{"compound": "Al2PAs", "space_group": "#160", "system": "(0001) in-plane biaxial strain of -1.2%", "method": "DFT-PBEsol", "lowest ω_opt(Γ) (< 0 if imaginary) [cm-1]": 83.83, "average ε∞": 8.864}
{"compound": "Cu2InAlO4", "space_group": "#12", "system": "(001) in-plane biaxial strain of +1%", "method": "SevenNet-0 (machine-learned potential)", "lowest ω_opt(Γ) (< 0 if imaginary) [cm-1]": 100.5}